First-principles data

With PBEsol on HSE06 bands+SOC, we obtain for tetragonal PbTiO3 [P4mm] a directionally averaged hole mobility at 300 K of 75.19 cm²/Vs, a basal-plane μp at 300 K of 94.42 cm²/Vs and a hole mobility along the c axis at 300 K of 36.73 cm²/Vs.